DFT results

GaInZnO$_4$ [R3m, rhombohedral], cobalt-for-zinc substitution (Co$_\text{Zn}$); r2SCAN with HSE06 band edges; emission width at 300 K (hole capture at charge 0): 0.55 eV
CuBS$_2$ [I$\bar{4}$2d, tetragonal], copper-site vacancy (V$_\text{Cu}$); r2SCAN with HSE06 band edges; transition level above valence band (0/-1): 0.13 eV; transition level below conduction band (0/-1): 2.64 eV
VK$_3$O$_3$S [P2$_1$/m, monoclinic], fluorine-for-sulfur substitution (F$_\text{S}$); r2SCAN with HSE06 band edges; transition level above valence band (+1/0): 3.11 eV; transition level below conduction band (+1/0): 1.23 eV; transition level above valence band (0/-1): 3.96 eV; transition level below conduction band (0/-1): 0.37 eV
Be$_5$Zr (10$\bar{1}$1) [P6/mmm, hexagonal], top layer half a layer of Be, then Be and ZrBe$_2$; r²SCAN; outer atoms move out from slab middle (Be): -0.12 Å